First-principles data

1. Ba3ZnTa2O9 (barium zinc tantalate) (P-3m1), electrons in the conduction band: HSE06 + spin-orbit coupling largest ratio of power factor to scattering time at 300 K with a thermopower of at least 100 μV/K in magnitude 4.5 ×10¹⁰ W/(m K² s)
2. Ti3SnO8 (P2), holes: HSE06 + spin-orbit coupling maximum power factor divided by relaxation time at 300 K 16 ×10¹⁰ W/(m K² s), maximum power factor divided by relaxation time at 600 K 26 ×10¹⁰ W/(m K² s), maximum power factor divided by relaxation time at 900 K 30 ×10¹⁰ W/(m K² s)
3. BiSb3Te3S3 (Cm), p-type transport: r²SCAN + spin-orbit coupling (remark: The undoped crystal's own electrons and holes change the coefficient by 10 μV/K or more up to 10¹⁸ per cm³ at 300 K, up to 10¹⁹ at 600 K and up to 10¹⁹ at 900 K, and the second set's often at heavier doping and lower temperature too. Those values, of which some even have their sign reversed, hang on the gap, and on giving electrons and holes the same relaxation time. r2SCAN usually makes a gap too narrow. HSE06 gives these bands a gap of 0.27 eV) largest ratio of power factor to scattering time at 300 K with a thermopower of at least 100 μV/K in magnitude 1.5 ×10¹⁰ W/(m K² s)
4. chalcopyrite copper gallium diselenide, p-type transport: r²SCAN + spin-orbit coupling (remark: The undoped crystal's own electrons and holes change the coefficient by 10 μV/K or more up to 10¹⁸ per cm³ at 600 K and up to 10¹⁹ at 900 K, and the second set's often at heavier doping and lower temperature too. Those values, of which some even have their sign reversed, hang on the gap, and on giving electrons and holes the same relaxation time. r2SCAN usually makes a gap too narrow. HSE06 gives these bands a gap of 1.30 eV) maximum power factor divided by relaxation time at 300 K 13 ×10¹⁰ W/(m K² s), maximum power factor divided by relaxation time at 600 K 41 ×10¹⁰ W/(m K² s), maximum power factor divided by relaxation time at 900 K 66 ×10¹⁰ W/(m K² s)
5. pyrochlore Pt2Y2O7, p-type transport: HSE06 + spin-orbit coupling (remark: The holes are so heavy that they may hop rather than move in bands, which the calculation assumes) maximum power factor divided by relaxation time at 300 K 13 ×10¹⁰ W/(m K² s), maximum power factor divided by relaxation time at 600 K 18 ×10¹⁰ W/(m K² s), maximum power factor divided by relaxation time at 900 K 20 ×10¹⁰ W/(m K² s)
6. ZnAgAsO4 (I-4), electrons in the conduction band: r²SCAN + spin-orbit coupling maximum power factor divided by relaxation time at 300 K 2.5 ×10¹⁰ W/(m K² s), maximum power factor divided by relaxation time at 600 K 6.8 ×10¹⁰ W/(m K² s), maximum power factor divided by relaxation time at 900 K 12 ×10¹⁰ W/(m K² s)
7. TbH3 (terbium trihydride) (P-3c1), electrons in the conduction band: r²SCAN + spin-orbit coupling (remark: The undoped crystal's own electrons and holes change the coefficient by 10 μV/K or more up to 10¹⁹ per cm³ at 300 K, up to 10¹⁹ at 600 K and up to 10²⁰ at 900 K, and the second set's often at heavier doping and lower temperature too. Those values, of which some even have their sign reversed, hang on the gap, and on giving electrons and holes the same relaxation time. r2SCAN can close a real gap. In the DFT code and without spin-orbit coupling, HSE06 gives these bands a gap of 0.27 eV) largest ratio of power factor to scattering time at 300 K with a thermopower of at least 100 μV/K in magnitude 2.6 ×10¹⁰ W/(m K² s), largest ratio of power factor to scattering time at 600 K with a thermopower of at least 100 μV/K in magnitude 7.2 ×10¹⁰ W/(m K² s), largest ratio of power factor to scattering time at 900 K with a thermopower of at least 100 μV/K in magnitude 13 ×10¹⁰ W/(m K² s)
8. In4AsP3 (P-43m), electrons in the conduction band: HSE06 + spin-orbit coupling maximum power factor divided by relaxation time at 300 K 1.0 ×10¹⁰ W/(m K² s), maximum power factor divided by relaxation time at 600 K 2.8 ×10¹⁰ W/(m K² s), maximum power factor divided by relaxation time at 900 K 5.1 ×10¹⁰ W/(m K² s)
9. chalcopyrite lithium gallium telluride, electrons in the conduction band: r²SCAN + spin-orbit coupling maximum power factor divided by relaxation time at 300 K 15 ×10¹⁰ W/(m K² s), maximum power factor divided by relaxation time at 600 K 41 ×10¹⁰ W/(m K² s), maximum power factor divided by relaxation time at 900 K 58 ×10¹⁰ W/(m K² s)
10. monoclinic WCaSr2O6, electrons in the conduction band: HSE06 + spin-orbit coupling largest ratio of power factor to scattering time at 300 K with a thermopower of at least 100 μV/K in magnitude 13 ×10¹⁰ W/(m K² s)
11. YBa4SbO8 (Cmmm), p-type transport: r²SCAN + spin-orbit coupling (remark: The holes are so heavy that they may hop rather than move in bands, which the calculation assumes) maximum power factor divided by relaxation time at 300 K 6.6 ×10¹⁰ W/(m K² s), maximum power factor divided by relaxation time at 600 K 6.6 ×10¹⁰ W/(m K² s), maximum power factor divided by relaxation time at 900 K 9.1 ×10¹⁰ W/(m K² s)
12. CuVO4 (Imma), electrons: HSE06 + spin-orbit coupling maximum power factor divided by relaxation time at 300 K 26 ×10¹⁰ W/(m K² s), maximum power factor divided by relaxation time at 600 K 38 ×10¹⁰ W/(m K² s), maximum power factor divided by relaxation time at 900 K 42 ×10¹⁰ W/(m K² s)
13. CuYCaS3 (Cmcm), electrons in the conduction band: HSE06 + spin-orbit coupling maximum power factor divided by relaxation time at 300 K 4.3 ×10¹⁰ W/(m K² s), maximum power factor divided by relaxation time at 600 K 12 ×10¹⁰ W/(m K² s), maximum power factor divided by relaxation time at 900 K 21 ×10¹⁰ W/(m K² s)
14. Pb2AuI7 (P-1), holes: r²SCAN + spin-orbit coupling (remark: The undoped crystal's own electrons and holes change the coefficient by 10 μV/K or more up to 10¹⁸ per cm³ at 600 K and up to 10¹⁹ at 900 K, and the second set's often at heavier doping and lower temperature too. Those values, of which some even have their sign reversed, hang on the gap, and on giving electrons and holes the same relaxation time. r2SCAN usually makes a gap too narrow. HSE06 gives these bands a gap of 1.29 eV) maximum power factor divided by relaxation time at 300 K 9.8 ×10¹⁰ W/(m K² s), maximum power factor divided by relaxation time at 600 K 20 ×10¹⁰ W/(m K² s), maximum power factor divided by relaxation time at 900 K 24 ×10¹⁰ W/(m K² s)
15. C4H6O6Zn (P2_1/c), electrons in the conduction band: r²SCAN + spin-orbit coupling maximum power factor divided by relaxation time at 300 K 14 ×10¹⁰ W/(m K² s), maximum power factor divided by relaxation time at 600 K 18 ×10¹⁰ W/(m K² s), maximum power factor divided by relaxation time at 900 K 19 ×10¹⁰ W/(m K² s)
16. ZnBeGe2As4 (I-42m), electrons in the conduction band: HSE06 + spin-orbit coupling largest ratio of power factor to scattering time at 600 K with a thermopower of at least 100 μV/K in magnitude 9.2 ×10¹⁰ W/(m K² s), largest ratio of power factor to scattering time at 900 K with a thermopower of at least 100 μV/K in magnitude 22 ×10¹⁰ W/(m K² s)
17. KNOF2 (Pnma), holes: r²SCAN + spin-orbit coupling (remark: The holes are so heavy that they may hop rather than move in bands, which the calculation assumes) maximum power factor divided by relaxation time at 300 K 9.8 ×10¹⁰ W/(m K² s), maximum power factor divided by relaxation time at 600 K 8.7 ×10¹⁰ W/(m K² s), maximum power factor divided by relaxation time at 900 K 7.6 ×10¹⁰ W/(m K² s)
18. TmH3 (P-3c1), electrons: r²SCAN + spin-orbit coupling (remark: The undoped crystal's own electrons and holes change the coefficient by 10 μV/K or more up to 10¹⁹ per cm³ at 300 K, up to 10²⁰ at 600 K and up to 10²⁰ at 900 K, and the second set's often at heavier doping and lower temperature too. Those values, of which some even have their sign reversed, hang on the gap, and on giving electrons and holes the same relaxation time. r2SCAN can close a real gap. In the DFT code and without spin-orbit coupling, HSE06 gives these bands a gap of 0.12 eV) maximum power factor divided by relaxation time at 300 K 1.9 ×10¹⁰ W/(m K² s), maximum power factor divided by relaxation time at 600 K 6.0 ×10¹⁰ W/(m K² s), maximum power factor divided by relaxation time at 900 K 11 ×10¹⁰ W/(m K² s)
19. KAsOF4 (P2_1/c), electrons in the conduction band: HSE06 + spin-orbit coupling maximum power factor divided by relaxation time at 300 K 3.7 ×10¹⁰ W/(m K² s), maximum power factor divided by relaxation time at 600 K 9.5 ×10¹⁰ W/(m K² s), maximum power factor divided by relaxation time at 900 K 15 ×10¹⁰ W/(m K² s)
20. InBi3O7 (C222_1), electrons in the conduction band: HSE06 + spin-orbit coupling maximum power factor divided by relaxation time at 300 K 25 ×10¹⁰ W/(m K² s), maximum power factor divided by relaxation time at 600 K 35 ×10¹⁰ W/(m K² s), maximum power factor divided by relaxation time at 900 K 34 ×10¹⁰ W/(m K² s)
21. YPd2Sb (Fm-3m), electrons: HSE06 + spin-orbit coupling maximum power factor divided by relaxation time at 300 K 1.2 ×10¹⁰ W/(m K² s), maximum power factor divided by relaxation time at 600 K 4.3 ×10¹⁰ W/(m K² s), maximum power factor divided by relaxation time at 900 K 8.1 ×10¹⁰ W/(m K² s)
22. CuLa3GeS7 (P6_3), p-type transport: r²SCAN + spin-orbit coupling maximum power factor divided by relaxation time at 300 K 6.1 ×10¹⁰ W/(m K² s), maximum power factor divided by relaxation time at 600 K 7.4 ×10¹⁰ W/(m K² s), maximum power factor divided by relaxation time at 900 K 8.1 ×10¹⁰ W/(m K² s)
23. Ca3ZnO4 (Cmmm), electrons: r²SCAN + spin-orbit coupling maximum power factor divided by relaxation time at 300 K 2.5 ×10¹⁰ W/(m K² s), maximum power factor divided by relaxation time at 600 K 6.8 ×10¹⁰ W/(m K² s), maximum power factor divided by relaxation time at 900 K 12 ×10¹⁰ W/(m K² s)
24. Sr2Ta2O7 (strontium pyrotantalate) (Fd-3m), electrons in the conduction band: r²SCAN + spin-orbit coupling largest ratio of power factor to scattering time at 300 K with a thermopower of at least 100 μV/K in magnitude 8.6 ×10¹⁰ W/(m K² s)